Q: What does DFT-PBEsol give for Hg substituting for Al (8-fold site) in HfMnIr2Co2Al2 (space group P-4m2) (1 in 8)?
A: The mean density of states in a window of roughly ±0.4 eV centred on EF is 0.364 states/eV per atom, the spin polarization near EF is 49.67 %, the total spin magnetic moment of the cell is 19.16 μB and the highest spin magnetic moment among all atomic sites is 3.135 μB.

Q: What does hybrid DFT (HSE06) give for the point defect Pt_Cu in cubic Rh-Cu-Al compound Rh2CuAl (space group Fm-3m, No. 225) (substitution level 1/8)?
A: The mean density of states in a window of roughly ±0.4 eV centred on EF is 0.551 states/eV per atom.